At the DFT (PBE) level, Mo<sub>3</sub>WSe<sub>2</sub>Te<sub>6</sub> in Pmm2, orthorhombic (remark: doubtful: it includes the strain energy of another functional's geometry) shows an enthalpy of mixing ΔH<sub>mix</sub> from the Pmm2 end members Mo<sub>2</sub>SeTe<sub>3</sub> and W<sub>2</sub>SeTe<sub>3</sub> of 3.535 meV atom⁻¹.